DFT results

[transition-state theory on r2SCAN+rVV10 (no better than guessing on published processes)] WO3 (amorphous, OH: 4.1 nm⁻², W native oxide model) vs SiO2 (amorphous, OH: 4.1 nm⁻²), initial uptake of (1,3-cyclohexadiene)(p-cymene)ruthenium with no inhibitor, precursor at 10 Pa (remark: this method missed its lab check on sticking probabilities; first steps on ideal surfaces, not a film's selectivity; one patch of a glass that a learned potential made; the limits are for a further step that takes 1 s or no time; the slab has a lower form; this approach missed its lab check on selectivity; uptake on SiO2 may be too low; uptake on oxidised W may be too low): lower limit of the base-10 logarithm of the rate of uptake on oxidised W relative to that on SiO2 at 150 °C = -12.5, lower limit of the base-10 logarithm of the rate of uptake on oxidised W relative to that on SiO2 at 250 °C = -9.7, lower limit of the base-10 logarithm of the rate of uptake on oxidised W relative to that on SiO2 at 350 °C = -8.0, upper estimate of the log10 relative uptake rate, surface-oxidized W versus SiO2, at 150 °C = -1.6, upper estimate of the log10 relative uptake rate, surface-oxidized W versus SiO2, at 250 °C = 1.6, upper estimate of the log10 relative uptake rate, surface-oxidized W versus SiO2, at 350 °C = 3.7